Calculated properties

Task: estimate the ωB97X-D3(BJ) result for gaseous ZrCl3(Me-amd)⁻ (doublet, anion of: trichloro(N,N'-dimethylacetamidinato)zirconium).
Answer: maximum Cl–Zr–N valence angle 134 degrees and N–Zr–N interatomic angle 60 degrees